Simulation summary

According to r²SCAN, the (001) surface of Au5Cu2 (C2/c) (3.6 Å film) has an electron work function of 4.8 eV.
At the HSEsol+SOC level, the Heusler AlNi2Ta (110) surface (thickness t = 6.3 Å) shows an electron work function of 4.5 eV.
According to r²SCAN, the AlBa2Pt2 (10-10) surface (No. 166) (thickness t = 6.3 Å) has an electron work function of 2.8 eV.
At the r2SCAN+rVV10 level, the (001) surface of Ti2Fe (I4/mmm) (9.4 Å film) (remark: doubtful) shows an electron work function of 3.8 eV.
At the HSE06 level, the CoGa4LaRh2 (11-20) surface (No. 166) (thickness t = 4.2 Å) shows an electron work function of 3.8 eV.
According to r²SCAN, a film with its surfaces parallel to the (100) planes of GeZr2 (thickness ~8 Å, Sn replacing the outermost Ge atoms) has an electron work function of 4.0 eV.
At the optB88-vdW level, the ordered Hf0.2Ti0.8C (110) surface (No. 139) (thickness t = 4.4 Å) shows an electron work function of 3.9 eV.
At the HSE06+D3(BJ) level, a sheet of WReTe4 (P-1) (2 layers) shows an electron work function of 4.5 eV.